Simulation summary

Task: estimate the BEEF-vdW result for the (101) facet of tetragonal PtCu4 (I4/mmm) (10.8 Å slab).
Answer: E_vac − E_F 4.92 eV

Q: What does GGA-PBEsol give for the (010) surface of NbCoB2 (Pnma) (4.7 Å film)?
A: The E_vac − E_F is 4.62 eV.

Task: estimate the LDA result for an atomically thin sheet of monoclinic Hf3ZrS4Te4 (Pm) (thickness of 2 layers) (remark: doubtful).
Answer: E_vac − E_F 5.15 eV

Q: What does r2SCAN+D3(BJ)-ATM give for the (100) facet of orthorhombic K2AgVSe4 (Fddd) (7.3 Å slab)?
A: The E_vac − E_F is 4.14 eV.

Task: estimate the HSE result for a (110)-oriented film of PdCuZnAl (thickness ≈ 11 Å, Sn substituted for the outermost Al).
Answer: E_vac − E_F 4.53 eV

Q: What does GGA-PBEsol give for the neutral Va_Mn defect in a sheet of MnAsS4 (36-atom simulation cell)?
A: The E_vac − E_F is 6.02 eV.

Q: What does r2SCAN+D3(BJ)-ATM give for the (010) facet of monoclinic Zr2Ti3Ge4 (P2_1/c) (10.3 Å slab)?
A: The E_vac − E_F is 3.31 eV.

Q: What does BEEF-vdW give for the (110) facet of cubic CoNiZnGe (F-43m) (4.0 Å slab) (remark: doubtful)?
A: The E_vac − E_F is 4.77 eV.

Task: estimate the WC result for the (100) facet of monoclinic NbW2Mo8 (C2/m) (11.2 Å slab).
Answer: E_vac − E_F 3.62 eV

Task: estimate the r²SCAN result for the (11-20) facet of trigonal Hf2ZrTiN4 (P3m1) (7.7 Å slab).
Answer: E_vac − E_F 3.95 eV

Task: estimate the r²SCAN result for the (11-20) facet of rhombohedral Ti2CAs (R-3m) (6.3 Å slab).
Answer: E_vac − E_F 4.20 eV

Q: What does N12 give for a (110) film of BaSr2Zn (about 8 Å thick (on the ordered crystal's own axes), with K for the outermost Ba)?
A: The E_vac − E_F is 2.31 eV.

Q: What does AM05 give for the (110) facet of monoclinic Ge4C (C2/m) (7.2 Å slab)?
A: The E_vac − E_F is 4.16 eV.

Task: estimate the HSE result for the (110) facet of tetragonal Y5Ir4Ni (P4/mmm) (9.4 Å slab).
Answer: E_vac − E_F 3.53 eV

Task: estimate the rMS-RPBEl result for the (10-10) facet of hexagonal Pd6Ge2As (P-62m) (17.8 Å slab).
Answer: E_vac − E_F 4.51 eV

Q: What does HSE give for the (001) facet of orthorhombic Sc6FeZn5 (Immm) (13.7 Å slab)?
A: The E_vac − E_F is 3.80 eV.

Q: What does r²SCAN give for the (10-11) facet of rhombohedral Pt2PdGe4 (R-3m) (10.2 Å slab)?
A: The E_vac − E_F is 4.77 eV.

Q: What does r2SCAN+D3(BJ)+SOC give for the (101) surface of La2Au2Al (P4/mbm) (10.8 Å film)?
A: The E_vac − E_F is 2.82 eV.

Q: What does GGA-PBEsol give for a (100)-oriented film of AuCu2In4 (film thickness ~11 Å, plane indexed on the ordered lattice, Ag replacing the outermost In atoms)?
A: The E_vac − E_F is 4.18 eV.

Q: What does r²SCAN give for the (100) facet of tetragonal La2NiAl4Ge2 (I4/mmm) (6.3 Å slab)?
A: The E_vac − E_F is 3.61 eV.

Task: estimate the GGA-PBEsol result for the (001) surface of ScNbB3 (Cmcm) (6.2 Å film).
Answer: E_vac − E_F 3.80 eV

Task: estimate the vdW-DF result for the (101) surface of Y4Sc3 (I4/mmm) (10.2 Å film).
Answer: E_vac − E_F 2.37 eV

Task: estimate the optPBE-vdW result for a (101)-oriented film of Ti2Pd (thickness ≈ 12 Å, Bi substituted for the outermost Ti).
Answer: E_vac − E_F 4.50 eV

Q: What does SOGGA give for the (10-10) surface of ScHf2N3 (P-3m1) (11.0 Å film)?
A: The E_vac − E_F is 4.07 eV.